Calculated properties

With r²SCAN+rVV10, we obtain for La₃YBi₃ (space group #198) an electrons per atom (filled shells, Bi 6s) of 1.6, a band centre from the Fermi level (filled shells, Bi 6s) of -11.06 eV, an electrons per atom (filled shells, Bi 6p) of 3.6 and a band centre from the Fermi level (filled shells, Bi 6p) of -2.64 eV.
With r²SCAN+U, we obtain for BaLaMnSnO₆ (space group #8) an electrons per atom (filled shells, Mn 3d) of 4.9, a band centre from the valence band top (filled shells, Mn 3d) of -3.89 eV, an electrons per atom (filled shells, Sn 5s) of 0.6, a band centre from the valence band top (filled shells, Sn 5s) of -7.57 eV, an electrons per atom (filled shells, Sn 5p) of 0.9 and a band centre from the valence band top (filled shells, Sn 5p) of -4.94 eV.
Calculations on Sr₂Pd₄Sn₃As (space group #115) with r²SCAN yield an electrons per atom (filled shells, As 4s) of 1.8, a band centre from the Fermi level (filled shells, As 4s) of -11.08 eV, an electrons per atom (filled shells, As 4p) of 3.8 and a band centre from the Fermi level (filled shells, As 4p) of -3.27 eV.
Calculations on lithium tantalate (LiTaO₃) (space group #2) with r²SCAN yield an electrons per atom (filled shells, Ta 5d) of 2.3, a band centre from the valence band top (filled shells, Ta 5d) of -3.48 eV, an electrons per atom (filled shells, O 2p) of 5.0 and a band centre from the valence band top (filled shells, O 2p) of -2.01 eV.
Calculations on CoCuGa2 (space group P4/mmm) with r²SCAN yield an electrons per atom (filled shells, Ga 4p) of 2.4 and a band centre from the Fermi level (filled shells, Ga 4p) of -4.71 eV.
With r²SCAN, we obtain for La₂MnRhSi₄ (space group #38) an electrons per atom (filled shells, La 5d) of 2.3, a band centre from the Fermi level (filled shells, La 5d) of -2.74 eV, an electrons per atom (filled shells, La 4f) of 0.2, a band centre from the Fermi level (filled shells, La 4f) of -1.98 eV, an electrons per atom (filled shells, Mn 3d) of 5.6 and a band centre from the Fermi level (filled shells, Mn 3d) of -3.03 eV.
Calculations on RbCuMn₂Cl₈ (space group #147) with r²SCAN+U+rVV10 yield an electrons per atom (filled shells, Rb 4p) of 6.0, a band centre from the valence band top (filled shells, Rb 4p) of -8.96 eV, an electrons per atom (filled shells, Cu 3d) of 9.2, a band centre from the valence band top (filled shells, Cu 3d) of -3.32 eV, an electrons per atom (filled shells, Mn 3d) of 5.2 and a band centre from the valence band top (filled shells, Mn 3d) of -2.88 eV.
Calculations on CuSn(SO₄)₂ (space group #2) with r²SCAN+U yield an electrons per atom (filled shells, S 3p) of 1.2, a band centre from the valence band top (filled shells, S 3p) of -6.39 eV, an electrons per atom (filled shells, O 2p) of 4.9 and a band centre from the valence band top (filled shells, O 2p) of -3.15 eV.